First-principles data

DFT-r2SCAN predicts that Hf₅Sn₃C (space group P6₃/mcm) has a shear modulus of elasticity of 79 GPa and a Young's modulus (Y) of 196 GPa.

r2SCAN+rVV10 predicts that a (113)-oriented surface of CNSOF₅ (space group P1̄) has a specific surface energy of 0.13 J/m2.